Simulation summary

When MoF3 (space group R-3c) is calculated with r2SCAN+U, the largest atomic magnetic moment is 1.75 μB, the μ_0M_s is 0.00 T and the magnetic energy difference ΔE = E_other − EFM (lowest-energy other order) is -12 meV per magnetic atom. Experimentally, MoF3 (R-3c) has an ordered moment of 3 μB (distorted ReO3 type, for Mo).